Computed values

1. CuF2 (space group I41/amd): r²SCAN formation enthalpy -1.78 eV/atom [measured: CuF2 (monoclinic, P21/c): formation enthalpy -538.9 kJ/mol (298 K)]
2. LaMoN3 (space group R3c), (12-32) surface: PBEsol surface energy per unit area 1.37 J/m^2
3. Nb4GaC3 (space group P63/mmc), (10-10) surface: r²SCAN work function 3.82 eV
4. BiO₆OsTi (space group R3): HSE06 magnetic moment 0.00 Bohr magnetons per atom